Calculated properties

compound; symmetry; case; method; remark; volume [Å³/atom]
CaAuGa₆; No. 123; at 5 GPa; SevenNet-l3i5 (machine-learned potential); doubtful: it relaxed to a cell whose proportions differ from the given one's by over 8%; 19.1